Crystal; Symmetry; Case; Method; Remark; Workfunction [eV]
GaBa2AsP(100) surface; Pmmn; t_film = 4.3 Å; WC; -; 2.43
strontium gold silicide (SrAu3Si2); C2/m; (100)-oriented surface, t_film = 7.3 Å; rev-vdW-DF2; -; 3.66
ordered SrMg0.5Zn0.5(110) surface; P4/mmm; t_film = 5.5 Å; hybrid DFT (HSE06); -; 2.61
strontium gold zinc silicide (SrAuZnSi2); I-4m2; (100)-oriented surface, t_film = 6.4 Å; rev-vdW-DF2; -; 4.06
AgIn5 intermetallic; P4/mmm; (110)-oriented surface, t_film = 6.9 Å; hybrid DFT (HSE06); -; 4.07
Ti5RhCo4 intermetallic; P4/mmm; (101)-oriented surface, t_film = 11.5 Å; BEEF-vdW; doubtful; 4.16
TiAu4; I4/m; (100) surface, 9.7 Å film; DFT (PBEsol); -; 5.12
Pt3Cu7 intermetallic; C2/m; (010)-oriented surface, t_film = 3.7 Å; DFT (r2SCAN); -; 4.93
ordered Ta0.5Nb2.5W(100) surface; I4/mmm; t_film = 6.9 Å; DFT (r2SCAN); -; 4.68
MoRhCo2 intermetallic; P3m1; (11-20)-oriented surface, t_film = 6.6 Å; DFT (PBEsol); -; 4.32
Rb2RuI6; Fm-3m; (111) surface, 19.1 Å film; r²SCAN+rVV10; -; 5.48
Sc2RhGa3 intermetallic; P63/mmc; (10-10)-oriented surface, t_film = 4.5 Å; DFT (r2SCAN); -; 3.45
TaPdZn2; P4/mmm; (110) surface, 8.1 Å film; DFT (r2SCAN); -; 4.50
LaSc2Ga4 intermetallic; Immm; (010)-oriented surface, t_film = 8.3 Å; DFT (r2SCAN); -; 3.67
Zr2AgAl2 intermetallic; P4/mbm; (100)-oriented surface, t_film = 9.9 Å; HISS; -; 3.85
Au8Al intermetallic; I4/mmm; (101)-oriented surface, t_film = 3.6 Å; DFT (r2SCAN); -; 4.99